fluorine substituting for oxygen in amorphous gallium zinc oxide with Ga:Zn = 5:1, O site, originally CN = 3 with r(O–Ga) = 1.84, 1.88, 1.90 Å / hybrid DFT (HSE06) (remark: a learned potential made the glass; not checked against measurements; one site in one model) / Fermi level, counted upwards from the conduction band minimum, at which the ion takes two electrons and parts into a neutral O vacancy and a distant ion (charge +1) 0.19 eV
F on O's site in amorphous In-Zn oxide (In:Zn = 1:3), at an O site originally bonded to Zn at 1.92 Å, Zn at 1.96 Å, Zn at 1.99 Å, Zn at 2.02 Å / DFT (r2SCAN) (remark: a learned potential made the glass; not checked against measurements; one site in one model; includes a lasting rearrangement of the glass) / Fermi level, counted upwards from the conduction band minimum, at which the ion takes two electrons and parts into a neutral O vacancy and a distant ion (charge +1) 0.94 eV